Q: What does PET-OMat-S (machine-learned potential) give for neutral antisite Ir on the Al sublattice (Ir_Al) (8-fold site) in rhombohedral intermetallic Ru2IrNiAl4 in No. 166 (32 atoms per supercell, pure elements as reference)?
A: The formation energy is 2.52 eV.

Task: estimate the r2SCAN+SOC result for a neutral Y vacancy (14-fold site) in Y5AgCu2 in I4/mcm (32-atom cell, from the pure elements) (remark: doubtful: it includes the strain energy of another functional's geometry).
Answer: formation energy 1.12 eV

Task: estimate the OFR2 result for a neutral Rh-site vacancy (V_Rh) in tetragonal intermetallic TiRh4Al3 in No. 123 (32 atoms per supercell, pure elements as reference) (remark: doubtful: it includes the strain energy of another functional's geometry).
Answer: formation energy 1.66 eV

Q: What does PET-OMat-S (machine-learned potential) give for a neutral Cu-site vacancy (v_Cu) in tetragonal intermetallic VCuGa2 in No. 123 (32 atoms per supercell, pure elements as reference)?
A: The formation energy is 0.68 eV.